We ran r2SCAN+rVV10//rev-vdW-DF2 on adsorbed SiH2 on Pt(111) (remark: the same calculation in rev-vdW-DF2 missed its lab check) and found that its formation energy relative to SiH4(g) and H2(g) is -2.07 eV.
We ran HSE06 (relaxed in HSE06) on interstitial O in a non-crystalline In-Ga-Zn mixed oxide (In:Ga:Zn = 3:1:1 by moles of metal) (at a site where it rests at charge 0 as a peroxide ion, with O bonded to In at 2.11 Å, In at 2.11 Å, and O bonded to Zn at 2.06 Å, In at 2.15 Å, Fermi level at the conduction band minimum, against ½O2) (remark: a learned potential made the glass; not checked against measurements, and a related check on crystals missed; one site in one model) and found that its E_f (q = 0) is 0.74 eV and its E_f (q = -2) is -0.92 eV.
We ran r2SCAN on a Ga vacancy near the interface of Al2O3 on GaN(0001) (0.8 Å into the GaN from interface 1, the Ga face, (0001), of GaN against Al2O3, at a site bonded to 3 N + 1 O, Fermi level at the VBM of GaN, against α-Ga) (remark: one site in one model; includes a wider rearrangement of the stack; not converged with the cell's size; not checked against measurements) and found that its E_f (q = -2) is 8.98 eV and its E_f (q = -3) is 10.65 eV.
We ran RPBE//rev-vdW-DF2 on adsorbed CH3C(C)CHCCH3 on Ru(0001) (remark: the same calculation in rev-vdW-DF2 missed its lab check) and found that its formation energy relative to CH4(g) and H2(g) is 6.29 eV.